First-principles data

When Cr$_2$NaCs$_3$Cl$_9$ (#164) is calculated with r2SCAN+U+rVV10, the electron effective mass in the ab plane is 0.68 mₑ and the m$_e$*[001] is 1.1 mₑ. When Zn$_4$Mg$_7$Sr$_3$ (#12) is calculated with DFT-r2SCAN, the volume-normalized absorption cross section of a small nanosphere in water (400–700 nm) is 22 μm²/μm³ and the volume-normalized absorption cross section of a small nanosphere in water (700–1350 nm) is 3.3 μm²/μm³. When Hg$_3$RbCs$_2$F$_{12}$ (#5) is calculated with DFT-r2SCAN, the unsigned on-site spin magnetic moment (Hg, w/ SOC) is 0.25 μ_B. We ran DFT-r2SCAN on AuNiBa$_2$ (#38) and found that its volume per atom is 32 Å³/atom. We ran r2SCAN+U on Gd$_3$VO$_8$H$_3$ (#11) and found that its d$_{NN}$(O–H) is 0.96 Å, its d$_{NN}$(V–O) is 1.70 Å and its d$_{NN}$(Gd–O) is 2.26 Å. We ran DFT-r2SCAN on Ga$_3$Pt$_4$Y$_2$ (#64) and found that its PDOS(E$_F$) of yttrium 4d orbitals per eV per atom of Y is 0.65, its PDOS(E$_F$) of platinum 5d orbitals per eV per atom of Pt is 0.22, its PDOS(E$_F$) of gallium 4s orbitals per eV per atom of Ga is 0.054 and its PDOS(E$_F$) of gallium 4p orbitals per eV per atom of Ga is 0.36. We ran DFT-r2SCAN on Ti3Cu4Al2 (P-3m1) and found that its ħω_p is 2.10 eV, its rms Fermi velocity ⟨v_F²⟩^(1/2) is 2.75 ×10⁵ m/s, its bulk resistivity × electron mean free path is 34.0 ×10⁻¹⁶ Ω m², its lowest plasma frequency ω$_p$ is 1.97 eV, its highest plasma frequency ω$_p$ in any direction is 2.16 eV and its resistivity scaling figure of merit ρλ for the best axis is 31.7 ×10⁻¹⁶ Ω m². We ran DFT-r2SCAN on CuZr$_2$Si$_2$ (#12) and found that its C11 is 271 GPa, its C12 is 112 GPa, its C13 is 68.7 GPa, its C22 is 245 GPa, its C23 is 106 GPa and its C33 is 291 GPa.